DFT results

- Pt7Ag2(0001) (space group P-31m, No. 162), 6.9 Å thick film: DFT-PBEsol E_vac − EF 5.8 eV
- MnPd4Al5 (space group P4/mmm), (110) surface, 8.5 Å film: DFT-HSE06 E_vac − EF 4.8 eV
- Au8Ga3Sn2 (space group C2/m), (100) surface, 13.4 Å film: BEEF-vdW E_vac − EF 4.7 eV
- CoNi2Al2, (10-11)-oriented film, around 9 Å in thickness, indices relative to the ordered structure's axes, outermost Al exchanged for In: DFT-HSE06 (remark: doubtful) E_vac − EF 4.0 eV
- Ti2CoZn(110) (space group P4/mmm, No. 123), 6.3 Å thick film: DFT-PBEsol E_vac − EF 4.3 eV
- PtCu3 (space group I4/mmm), (100) surface, 9.3 Å film: rev-vdW-DF2 E_vac − EF 5.2 eV
- TaMoN(11-20) (space group R3m, No. 160), 4.4 Å thick film: rev-vdW-DF2 E_vac − EF 3.9 eV
- NbPd2(100) (space group I4/mmm, No. 139), 10.0 Å thick film: DFT (LDA) E_vac − EF 4.7 eV
- Ti6C2N(100) (space group P42/mnm, No. 136), 5.0 Å thick film: DFT-r2SCAN E_vac − EF 3.1 eV
- LuAu3, (100)-oriented film, ~7 Å thick, outermost Au replaced by Pd: DFT-r2SCAN E_vac − EF 4.1 eV
- Co3NiCu2(11-20) (space group P-6m2, No. 187), 4.9 Å thick film: DFT-HSE06 E_vac − EF 4.3 eV
- Ti6C5, (110)-oriented film, thickness: approx. 9 Å: DFT-HSE06 E_vac − EF 2.6 eV
- La3NiSi3(010) (space group Imm2, No. 44), 6.5 Å thick film: EV93 E_vac − EF 3.2 eV
- AgZn4(100) (space group C2/m, No. 12), 11.8 Å thick film: DFT (LDA) E_vac − EF 4.2 eV
- LaFeCN(100) (space group P4/nmm, No. 129), 5.4 Å thick film: DFT-PBEsol E_vac − EF 3.1 eV
- SrRh2Sn2(100) (space group P4/nmm, No. 129), 6.8 Å thick film: DFT-HSE06 E_vac − EF 3.7 eV
- TaPt(110) (space group P4/mmm, No. 123), 9.9 Å thick film: DFT-PBEsol E_vac − EF 4.6 eV
- NiTi (space group P21/m), (001) surface, 9.3 Å film: DFT-PBEsol E_vac − EF 3.9 eV
- Mg5TiIr6, (001) film, about 13 Å thick ({110} on the underlying cubic axes), with Cd for the outermost Mg: DFT-r2SCAN E_vac − EF 4.2 eV
- TiNb2Mo3(101) (space group P4/mmm, No. 123), 12.0 Å thick film: DFT-r2SCAN E_vac − EF 3.6 eV
- ZrTaIr2(110) (space group P4/mmm, No. 123), 10.5 Å thick film: r²SCAN+SOC E_vac − EF 4.2 eV
- V2Al3(001) (space group P4132, No. 213), 6.6 Å thick film: DFT-HSE06 E_vac − EF 4.2 eV
- Rh2AgZn3(010) (space group Cmmm, No. 65), 12.7 Å thick film: DFT-r2SCAN E_vac − EF 4.8 eV
- TiPo(11-20) (space group P63/mmc, No. 194), 5.6 Å thick film: TM E_vac − EF 3.9 eV
- LaCuIn3 (space group I4mm), (100) surface, 9.0 Å film: DFT-PBEsol E_vac − EF 4.0 eV
- Ta2Ge(100) (space group Pnma, No. 62), 13.6 Å thick film: DFT (LDA) E_vac − EF 3.4 eV
- W2TiVO8(100) (space group Imm2, No. 44), 10.1 Å thick film: DFT-PBEsol E_vac − EF 4.3 eV
- Ca2MnBiO6(010) (space group C2/m, No. 12), 8.3 Å thick film: DFT (LDA) (remark: not the ground state) E_vac − EF 4.9 eV
- RhCu5(010) (space group C2/m, No. 12), 7.3 Å thick film: DFT-HSE06 E_vac − EF 4.6 eV
- YRh4Ga2Al(10-10) (space group R-3m, No. 166), 5.0 Å thick film: DFT-PBEsol E_vac − EF 4.0 eV
- Zr3PtCu2Al3(10-10) (space group P-62m, No. 189), 11.4 Å thick film: DFT-r2SCAN E_vac − EF 3.3 eV
- MoVSe4 (space group Pm, No. 6), two-dimensional structure, 2 monolayers: r²SCAN+D3(BJ) E_vac − EF 5.6 eV